Simulation summary

ωB97M-V//r2SCAN+rVV10 predicts that the reaction O-Ni(acac)* + H2S → O-Ni(SH)* + Hacac (co-reactant's ligand exchange; following O-H* + Ni(acac)2 → O-Ni(acac)* + Hacac; the grafted Ni is bonded to one O and one OH of the surface) on α-cristobalite SiO2(101) terminated by 4.9 non-geminal single silanol groups per nm² (1.63 nm² surface cell) (remark: not checked against measurements) has an adsorption energy before reaction (negative if bound) of -0.54 eV, a reaction energy (from the separated reactants to the separated products) of 0.99 eV, a reaction energy (from the separated reactants to the separated products, at the best site found) of 0.89 eV, a reaction energy (from the separated reactants to the adsorbed products, before desorption) of -0.11 eV and a desorption energy of the gaseous product of 1.09 eV.